Calculated properties

* indium on the silicon site near the interface of a-SiO₂ on a-InGaZnO₄, 2.1 Å from interface 1 in a-SiO₂, coordinated by 4 O: TASK (remark: one site in one model; a metastable level in HSE06; includes a wider rearrangement of the stack; the same calculation in HSE06 missed its lab check) Fermi level above the amorphous InGaZnO₄ VBM at which charge states 0 and -1 have equal formation energy 0.40 eV
* an O vacancy with added S near the interface of amorphous Al2O3 on amorphous InGaZnO4, 0.7 Å into the amorphous InGaZnO4 from interface 2: DFT (r2SCAN) (remark: one site in one model; the glass itself may hold the carrier; the passivant doesn't stay bonded at the defect; includes a wider rearrangement of the stack; an unsure charge correction; its depth differs with its charge; the same calculation in HSE06 missed its lab check) Fermi level above the amorphous InGaZnO₄ VBM at which charge states +6 and 0 have equal formation energy 1.32 eV